Compound; Symmetry; System; Theory; Remark; Minimum B-N bond distance at the defect site [Å]
wurtzite GaN; P63mc; B on Ga's site next to Li on Ga's site, charge -2, C1 symmetry; HSE06 at r²SCAN's lattice; further local modes may be missing; 1.558